The band of the rock of CH3 bonded to C (the lower in wavenumber of 2 such; 2 modes per cell) at the reacting site after the step N-H* + Hf(MeCp)2Me(OMe) → N-Hf(MeCp)2(OMe)* + CH4 on β-Si3N4(0001) with surface densities of 6.0 nm⁻² for NH2 and 6.0 nm⁻² for NH (cell area 1.5 nm²) was studied in r2SCAN+rVV10 (remark: not checked against measurements; the product may have lower forms), where its IIR per cell (E ⊥ surface) equals 0.7 km/mol.

The band of the bend of SiH bonded to three Si (2 modes per cell) at the reacting site after the step Si2H6(g) → Si2H5* + H* (at neighbouring atoms of two dimers in one row (bare Si and bare Ge)) on clean Si(001)-2×1 (2.4 nm² cell) was studied in r2SCAN+rVV10 (remark: not checked against measurements; this method's intensities are noisy on Si and Ge, and weak ones by twofold or more; the product may have lower forms), where its IIR per cell (E ⊥ surface) equals 0.0 km/mol.

Within PBEsol, the band of the symmetric C-H stretch of CH3 bonded to Si (2 modes per cell) at the reacting site after the step O-H* + SiMe3Cl → O-SiMe2Cl* + CH4 on amorphous SiO2 with 4.1 OH per nm² (1.5 nm² cell) (remark: not checked against measurements; one small patch, and a learned potential made the glass; the product may have lower forms; rough, from few k-points) is found to have an in-plane IR intensity per cell (x + y) of 3.3 km/mol.